When the carbon–sodium complex (C_Si–Naᵢ) in quartz (silica) (space group No. 154) (lowest-energy configuration for each charge state) is calculated with HSE06 (remark: not checked against measurements), the lowest principal value of the elastic dipole tensor for q = +1, EF = E_VBM (positive = expansive) is -10.1 eV, the intermediate principal value of the elastic dipole tensor (positive = expansive) for charge state +1, Fermi level at the VBM is -7.4 eV and the largest principal elastic dipole component, q = +1, Fermi level referenced to and set at the VBM (positive sign for lattice dilation) is -0.5 eV. When O on As's site next to Si on Ga's site in zinc-blende GaAs (space group F-43m) (in its lowest form at each charge) is calculated with HSE06, the lowest principal value of the elastic dipole tensor for q = +2, EF = E_VBM (positive = expansive) is -8.1 eV, the intermediate principal value of the elastic dipole tensor (positive = expansive) for charge state +2, Fermi level at the VBM is 2.4 eV and the largest principal elastic dipole component, q = +2, Fermi level referenced to and set at the VBM (positive sign for lattice dilation) is 3.2 eV. When the indium–nitrogen complex (In_Zn–N_O) in zinc oxide (lowest-energy configuration for each charge state) is calculated with DD-r2SCAN (remark: not checked against measurements), the lowest eigenvalue of the elastic dipole tensor in charge state 0 (positive for lattice expansion) is 6.9 eV, the second-largest principal component of the elastic dipole tensor for charge state 0 (positive if the defect expands the lattice) is 7.7 eV and the largest eigenvalue of the defect force-dipole tensor at charge 0 (positive when the defect expands the lattice) is 7.7 eV. When the nitrogen–phosphorus complex (N_C–P_C) in 4H-silicon carbide (space group No. 186) (lowest-energy configuration for each charge state) is calculated with DD-r2SCAN (remark: not checked against measurements), the lowest eigenvalue of the elastic dipole tensor in charge state 0 (positive for lattice expansion) is 12.4 eV, the second-largest principal component of the elastic dipole tensor for charge state 0 (positive if the defect expands the lattice) is 14.2 eV and the largest eigenvalue of the defect force-dipole tensor at charge 0 (positive when the defect expands the lattice) is 20.0 eV. When the beryllium–fluorine complex (Be_Ga–Fᵢ) in gallium nitride (lowest-energy configuration for each charge state) is calculated with r2SCAN (remark: not checked against measurements), the lowest eigenvalue of the elastic dipole tensor in charge state 0 (positive for lattice expansion) is -2.2 eV, the second-largest principal component of the elastic dipole tensor for charge state 0 (positive if the defect expands the lattice) is -0.1 eV and the largest eigenvalue of the defect force-dipole tensor at charge 0 (positive when the defect expands the lattice) is 13.8 eV. When Hf on Al's site next to a vacancy of O in alpha-Al2O3 (space group R-3c) (in its lowest form at each charge) is calculated with DD-r2SCAN (remark: the spin is unsure; the supercell may bias an open shell's anisotropy; not checked against measurements), the lowest principal value of the elastic dipole tensor for q = -1, EF = E_VBM (positive = expansive) is 8.1 eV, the intermediate principal value of the elastic dipole tensor (positive = expansive) for charge state -1, Fermi level at the VBM is 18.4 eV and the largest principal elastic dipole component, q = -1, Fermi level referenced to and set at the VBM (positive sign for lattice dilation) is 24.7 eV. When Al on Si's site next to Se on Si's site in diamond cubic Si (space group Fd-3m) (in its lowest form at each charge) is calculated with HSE06, the lowest eigenvalue of the elastic dipole tensor in charge state 0 (positive for lattice expansion) is 1.8 eV, the second-largest principal component of the elastic dipole tensor for charge state 0 (positive if the defect expands the lattice) is 6.9 eV and the largest eigenvalue of the defect force-dipole tensor at charge 0 (positive when the defect expands the lattice) is 6.9 eV. We ran r2SCAN on the magnesium–phosphorus complex (Mg_Si–P_Si) in beta-silicon nitride (lowest-energy configuration for each charge state) (remark: not checked against measurements) and found that its lowest principal value of the elastic dipole tensor for q = -1, EF = E_VBM (positive = expansive) is 6.6 eV, its intermediate principal value of the elastic dipole tensor (positive = expansive) for charge state -1, Fermi level at the VBM is 10.2 eV and its largest principal elastic dipole component, q = -1, Fermi level referenced to and set at the VBM (positive sign for lattice dilation) is 14.1 eV. We ran HSE06 on interstitial Hf in BN (space group F-43m) (in the lowest form on its migration path) (remark: not checked against measurements) and found that its lowest principal value of the elastic dipole tensor for q = +2, EF = E_VBM (positive = expansive) is 50.7 eV, its intermediate principal value of the elastic dipole tensor (positive = expansive) for charge state +2, Fermi level at the VBM is 61.2 eV and its largest principal elastic dipole component, q = +2, Fermi level referenced to and set at the VBM (positive sign for lattice dilation) is 89.7 eV. When vanadium (V, which isn't a vacancy) on Y's site in cubic Y2O3 (space group Ia-3) (in its lowest form at each charge) is calculated with r2SCAN (remark: the supercell may bias an open shell's anisotropy; not checked against measurements), the lowest eigenvalue of the elastic dipole tensor in charge state 0 (positive for lattice expansion) is -13.7 eV, the second-largest principal component of the elastic dipole tensor for charge state 0 (positive if the defect expands the lattice) is -11.1 eV and the largest eigenvalue of the defect force-dipole tensor at charge 0 (positive when the defect expands the lattice) is -9.4 eV. When Al on Mg's site next to Na on Mg's site in MgO (space group Fm-3m) (in its lowest form at each charge) is calculated with HSE06 (remark: not checked against measurements), the lowest eigenvalue of the elastic dipole tensor in charge state 0 (positive for lattice expansion) is -0.6 eV, the second-largest principal component of the elastic dipole tensor for charge state 0 (positive if the defect expands the lattice) is 0.9 eV and the largest eigenvalue of the defect force-dipole tensor at charge 0 (positive when the defect expands the lattice) is 1.6 eV. We ran DD-r2SCAN on substitutional nickel on the zinc site (Ni_Zn) in zinc telluride (lowest-energy configuration for each charge state) (remark: not checked against measurements) and found that its lowest principal value of the elastic dipole tensor for q = -1, EF = E_VBM (positive = expansive) is -3.9 eV, its intermediate principal value of the elastic dipole tensor (positive = expansive) for charge state -1, Fermi level at the VBM is -2.1 eV and its largest principal elastic dipole component, q = -1, Fermi level referenced to and set at the VBM (positive sign for lattice dilation) is -2.1 eV. We ran DD-r2SCAN on substitutional nickel on the tin site (Ni_Sn) in tetragonal rutile tin dioxide (lowest-energy configuration for each charge state) (remark: the supercell may bias an open shell's anisotropy; not checked against measurements) and found that its lowest principal value of the elastic dipole tensor for q = -2, EF = E_VBM (positive = expansive) is -0.1 eV, its intermediate principal value of the elastic dipole tensor (positive = expansive) for charge state -2, Fermi level at the VBM is 0.2 eV and its largest principal elastic dipole component, q = -2, Fermi level referenced to and set at the VBM (positive sign for lattice dilation) is 4.0 eV. We ran HSE06 on Cu on Zn's site next to a vacancy of Zn in zinc-blende ZnS (space group F-43m) (in the lowest form on its migration path) (remark: not checked against measurements) and found that its lowest principal value of the elastic dipole tensor for q = -2, EF = E_VBM (positive = expansive) is -5.4 eV, its intermediate principal value of the elastic dipole tensor (positive = expansive) for charge state -2, Fermi level at the VBM is -3.2 eV and its largest principal elastic dipole component, q = -2, Fermi level referenced to and set at the VBM (positive sign for lattice dilation) is -3.0 eV. We ran PBEsol on a fluorine interstitial defect (Fᵢ) in wurtzite beryllium oxide (lowest-energy state along the hop path) (remark: a rival form or path lies close; not checked against measurements) and found that its lowest principal value of the elastic dipole tensor for q = +1, EF = E_VBM (positive = expansive) is 10.3 eV, its intermediate principal value of the elastic dipole tensor (positive = expansive) for charge state +1, Fermi level at the VBM is 14.8 eV and its largest principal elastic dipole component, q = +1, Fermi level referenced to and set at the VBM (positive sign for lattice dilation) is 26.4 eV. We ran HSE06 on N on O's site next to Ti on Hf's site in HfSiO4 (space group I41/amd) (in its lowest form at each charge) (remark: not checked against measurements) and found that its lowest principal value of the elastic dipole tensor for q = -1, EF = E_VBM (positive = expansive) is -5.2 eV, its intermediate principal value of the elastic dipole tensor (positive = expansive) for charge state -1, Fermi level at the VBM is -4.1 eV and its largest principal elastic dipole component, q = -1, Fermi level referenced to and set at the VBM (positive sign for lattice dilation) is 0.6 eV. When Ti on Nb's site next to a vacancy of Nb in Nb (space group Im-3m) (in the lowest form on its migration path) is calculated with r2SCAN (remark: a rival form or path lies close; the same calculation in PBEsol missed its lab check), the lowest principal elastic dipole moment (positive sign: defect expands the lattice) is -12.4 eV, the P2, elastic dipole tensor eigenvalue with P1 ≤ P2 ≤ P3 (positive for expansion) is -8.2 eV and the highest principal component of the elastic dipole tensor, P_max (positive for expansion of the host) is -8.2 eV. We ran DD-r2SCAN on the nitrogen–titanium complex (N_O–Ti_In) in bixbyite indium oxide (space group No. 206) (lowest-energy configuration for each charge state) (remark: not checked against measurements) and found that its lowest principal value of the elastic dipole tensor for q = +2, EF = E_VBM (positive = expansive) is -6.5 eV, its intermediate principal value of the elastic dipole tensor (positive = expansive) for charge state +2, Fermi level at the VBM is -2.6 eV and its largest principal elastic dipole component, q = +2, Fermi level referenced to and set at the VBM (positive sign for lattice dilation) is 0.0 eV. We ran PBEsol on a nitrogen interstitial defect (Nᵢ) in zircon (ZrSiO₄) (lowest-energy state along the hop path) (remark: a rival form or path lies close; not checked against measurements) and found that its lowest principal value of the elastic dipole tensor for q = -3, EF = E_VBM (positive = expansive) is 4.1 eV, its intermediate principal value of the elastic dipole tensor (positive = expansive) for charge state -3, Fermi level at the VBM is 6.0 eV and its largest principal elastic dipole component, q = -3, Fermi level referenced to and set at the VBM (positive sign for lattice dilation) is 17.1 eV. When the scandium–vacancy complex (Sc_Al–Va_N) in aluminum nitride (lowest-energy configuration for each charge state) is calculated with HSE06 (remark: not checked against measurements), the lowest principal value of the elastic dipole tensor for q = +1, EF = E_VBM (positive = expansive) is 3.1 eV, the intermediate principal value of the elastic dipole tensor (positive = expansive) for charge state +1, Fermi level at the VBM is 5.8 eV and the largest principal elastic dipole component, q = +1, Fermi level referenced to and set at the VBM (positive sign for lattice dilation) is 8.5 eV. When the strontium–tungsten complex (Sr_Hf–W_Hf) in baddeleyite-type hafnium oxide (lowest-energy configuration for each charge state) is calculated with r2SCAN (remark: not checked against measurements), the lowest eigenvalue of the elastic dipole tensor in charge state 0 (positive for lattice expansion) is 4.9 eV, the second-largest principal component of the elastic dipole tensor for charge state 0 (positive if the defect expands the lattice) is 12.4 eV and the largest eigenvalue of the defect force-dipole tensor at charge 0 (positive when the defect expands the lattice) is 15.1 eV. When the beryllium–fluorine complex (Be_Ga–F_O) in beta-gallium oxide (lowest-energy configuration for each charge state) is calculated with DD-r2SCAN (remark: not checked against measurements), the lowest eigenvalue of the elastic dipole tensor in charge state 0 (positive for lattice expansion) is -10.7 eV, the second-largest principal component of the elastic dipole tensor for charge state 0 (positive if the defect expands the lattice) is -8.3 eV and the largest eigenvalue of the defect force-dipole tensor at charge 0 (positive when the defect expands the lattice) is -1.5 eV. We ran HSE06 on Sn on In's site next to a vacancy of In in CuAu-I ordered InGaAs2 (space group P-4m2) (an ordered alloy, in its lowest form at each charge) (remark: not checked against measurements) and found that its lowest principal value of the elastic dipole tensor for q = -2, EF = E_VBM (positive = expansive) is -12.6 eV, its intermediate principal value of the elastic dipole tensor (positive = expansive) for charge state -2, Fermi level at the VBM is -12.4 eV and its largest principal elastic dipole component, q = -2, Fermi level referenced to and set at the VBM (positive sign for lattice dilation) is -6.0 eV. We ran PBEsol on interstitial S in zinc-blende AlAs (space group F-43m) (in the lowest form on its migration path) (remark: not checked against measurements) and found that its lowest eigenvalue of the elastic dipole tensor in charge state 0 (positive for lattice expansion) is 3.2 eV, its second-largest principal component of the elastic dipole tensor for charge state 0 (positive if the defect expands the lattice) is 6.9 eV and its largest eigenvalue of the defect force-dipole tensor at charge 0 (positive when the defect expands the lattice) is 15.2 eV.